DFT results

| crystal | space group | system | functional | remark | formation energy [eV/atom] |
|---|---|---|---|---|---|
| Ba2SrMgS4 | P2/m | - | BEEF-vdW | doubtful: it includes the strain energy of another functional's geometry | -1.96 |
| TaPtSe4 | P-3m1 | superlattice, 1/1 stacking | DFT-LDA | - | -0.57 |